DFT results

formula & space group & case & functional & volume per atom [A^3/atom] \\
\hline
Zr$_{6}$N$_{6}$TeS$_{2}$ & No. 162 & - & AM05 & 15.1 \\
BeHg$_{4}$Te$_{5}$ & No. 82 & (001) plane strained biaxially by +0.8% & PET-OMat-S (machine-learned potential) & 33.6 \\